Compound; Symmetry; Case; Functional; Result
CaLaAgFeO6; P1, #1; -; HSE06; calculated direct band gap 1.06 eV
C17H16N2S3; P-1, #2; -; r2SCAN+rVV10 shifted to the HSE06 gap; "energy at which direct absorption first reaches 1 per micrometre 3.76 eV; calculated blueshift of the absorption onset from the bandgap 0.00 eV; energy at which direct absorption first reaches 10 per micrometre 3.98 eV; direct-transition absorption coefficient α(589 nm) 0.00 per μm; photovoltaic efficiency limit of a 0.5 μm film from direct optical transitions 0.4 %"
Ca3Fe7Si6O24; P1, #1; -; r2SCAN+U; cell volume per atom 10.6 A^3/atom
sodium scandium protactinium selenide Na3Sc2PaSe6; C2/m, #12; -; r²SCAN; formation energy per atom -1.72 eV/atom
CaHf(AsO4)2; I-4m2, #119; -; r²SCAN; "E_hull 19 meV per atom; E_coh 5.46 eV/atom; mass per unit volume 5.61 g/cm³; DFT+SOC formation energy -2.380 eV/atom"
Zr-Ta compound ZrTa; P4/nmm, #129; -; r²SCAN; "elastic constant C11 197 GPa; elastic constant C12 83.6 GPa; elastic constant C13 97.5 GPa; elastic constant C33 162 GPa; elastic constant C44 53.3 GPa; elastic constant C66 52.1 GPa"
lanthanum nickel gallium germanide La2Ni4GaGe3; P-4m2, #115; -; r²SCAN; Fermi-level density of states 0.70 per eV per atom
C16H20CaO12P2; P-1, #2; -; HSE06; calculated VBM–CBM gap 4.25 eV
Cr-Rh-Ga compound CrRh4Ga3; R-3m, #166; -; r²SCAN; "d(log moment)/d(log volume) 0.73; bulk modulus of elasticity 205 GPa"
scandium nickel antimonide ScNiSb; P63/mmc, #194; 121Sb Mössbauer spectrum; r²SCAN; "antimony isomer shift referenced to InSb 2.20 mm/s; Sb quadrupole interaction eQV_zz -2.21 mm/s; main component V_zz of the EFG tensor at Sb 5.04 ×10²¹ V/m²; antimony electric field gradient (EFG) asymmetry parameter 0.00"
La2AlSi3; Imm2; -; r²SCAN; "PDOS(E_F) of lanthanum 5d orbitals per eV per atom of La 0.40; PDOS(E_F) of lanthanum 4f orbitals per eV per atom of La 0.11; PDOS(E_F) of aluminum 3p orbitals per eV per atom of Al 0.15; PDOS(E_F) of silicon 3p orbitals per eV per atom of Si 0.16"
Mg-Co-Ni-Ga compound MgCoNiGa; F-43m, #216; -; r²SCAN; largest on-site spin moment (sphere-integrated) 1.30 μ_B